the reaction Ru(EtCp)(dmpd)* + O* → Ru(cyclo[C(CH2CH2)CHCHCHCH])(dmpd)* + OH* on Ru(10-11) (dmpd: 2,4-dimethylpentadienyl) was studied in r2SCAN+rVV10//rev-vdW-DF2 (remark: the same calculation in rev-vdW-DF2 missed its lab check), where its Ea relative to separately adsorbed reactants equals 1.59 eV.